ordered Al2CSe0.5S0.5 in No. 156 | r2SCAN with the gap of HSE06, with independent particles | imaginary refractive index k of the film at 193 nm: 1.90 | index of refraction of the film at 193 nm: 3.30
Bi1 S8 Sb4 in No. 216 | r2SCAN+rVV10 | formation energy per atom: -0.18 eV per atom
Ga2SnBi2 in I4/mmm | r2SCAN+rVV10 | net spin moment: 0.00 μ_B/atom
Ca3 Co1 Nb2 O9 in No. 14, (0 1 0) face | DFT-r2SCAN (remark: perhaps lowered by a distortion) | specific surface energy: 1.15 J m-2
ordered Ta0.6Nb0.4 in No. 139, (1 0 7) face | DFT-r2SCAN | workfunction: 4.35 eV
Ga2 Hg5 Te8 in No. 119 | r2SCAN+rVV10 | B0: 37 GPa
Ti2SnO6 in P42/mnm | an optimally tuned hybrid (PBE-based, with a spin-orbit correction) | calculated energy difference ΔEg between the smallest direct and fundamental band gaps using the optimally tuned (OT) hybrid: 0.00 eV
In1 La1 Tl2 in No. 123 | Meep, on r2SCAN | extinction ratio of the wire grid at 248 nm: 20.8 dB | wire-grid polarizer transmittance at 248 nm: 48 %